formula & symmetry & case & functional & remark & result \\
\hline
wolframite-type scandium orthotantalate & - & -2.4% uniaxial strain parallel to [010] & PBEsol & - & energy relative to the unstrained cell 3.691 meV/atom; uniaxial stress, positive in tension -3.979 GPa \\
hexagonal HgP$_2$ (mercury phosphide) & P6$_3$/mmc & +3% biaxial strain parallel to (0001) & r²SCAN+D3(BJ) & - & energy relative to the unstrained cell 16.12 meV/atom; mean in-plane stress, positive in tension 3.658 GPa \\
hexagonal Sc$_3$Sn$_3$Si$_2$ (scandium tin silicide) & P-62m & +5.4% shear, axes [1-100] and [11-20] & PET-OMat-S (machine-learned potential) & - & energy relative to the unstrained cell 4.683 meV/atom; shear stress 1.265 GPa \\
monoclinic Ni$_2$AgS$_4$ (nickel silver sulfide) & P2/m & -2.4% biaxial (001) strain at constant perpendicular cell length & r2SCAN & doubtful & energy relative to the unstrained cell 13.47 meV/atom \\
ramsdellite TiO2 & Pnma & +2.4% uniaxial strain along [001], other dimensions held & r2SCAN & - & energy relative to the unstrained cell 2.244 meV/atom; uniaxial stress, positive in tension 2.607 GPa \\
delta′-dititanium nitride & I4$_1$/amd & -1.2% uniaxial strain parallel to [001] & PET-MAD-S 1.6 (machine-learned potential) & - & energy relative to the unstrained cell 1.584 meV/atom; uniaxial stress, positive in tension -3.241 GPa \\
X2 phase yttrium oxyorthosilicate & - & +1% biaxial strain parallel to (001) & r2SCAN & - & energy relative to the unstrained cell 1.668 meV/atom; mean in-plane stress, positive in tension 2.267 GPa \\
rhombohedral In$_2$ZnGeO$_6$ & R3 & -1.6% uniaxial strain parallel to [0001] & PBEsol & - & energy relative to the unstrained cell 1.825 meV/atom; uniaxial stress, positive in tension -2.696 GPa \\
rhombohedral PbBi$_2$S$_4$ (lead bismuth sulfide) & R-3m & -1% biaxial strain parallel to (0001) & vdW-DF-C09 & - & energy relative to the unstrained cell 1.466 meV/atom; mean in-plane stress, positive in tension -0.944 GPa \\
4H-metallic silver & - & uniaxial ε_[0001] = -3%, ε$_⊥$ = 0 & revTPSS & doubtful: the k-mesh, or the interpolation on it, may be too coarse & energy relative to the unstrained cell 10.79 meV/atom; uniaxial stress, positive in tension -6.819 GPa \\
D023 Pd$_3$Mn & I4/mmm & -4.5% biaxial (001) strain at constant perpendicular cell length & SevenNet-0 (machine-learned potential) & - & energy relative to the unstrained cell 43.10 meV/atom; mean in-plane stress, positive in tension -12.10 GPa \\
CsScH2P2O8 & P21/c & +3% uniaxial strain along [100] & MACE-MPA-0 (machine-learned potential) & - & energy relative to the unstrained cell 3.087 meV/atom; uniaxial stress, positive in tension 2.488 GPa \\
In3Al2Sb3As2 & Cm & +2% biaxial strain in the (001) plane & MACE-MPA-0 (machine-learned potential) & - & energy relative to the unstrained cell 5.259 meV/atom; mean in-plane stress, positive in tension 1.364 GPa \\
Ga5AlAs4Sb2 & P3m1 & +1.2% biaxial strain in the (0001) plane & PET-OMat-S (machine-learned potential) & - & energy relative to the unstrained cell 2.912 meV/atom; mean in-plane stress, positive in tension 1.464 GPa \\
orthorhombic HfTi$_2$Cu$_4$Si$_4$ (hafnium titanium copper silicide) & Imm2 & -1% biaxial strain parallel to (010) & CHGNet 0.3.0 (machine-learned potential) & - & energy relative to the unstrained cell 1.728 meV/atom; mean in-plane stress, positive in tension -1.968 GPa \\
rhombohedral CdHgSTe & R3m & +1% biaxial strain parallel to (0001) & Stillinger-Weber (force field) & - & energy relative to the unstrained cell 1.652 meV/atom; mean in-plane stress, positive in tension 0.916 GPa \\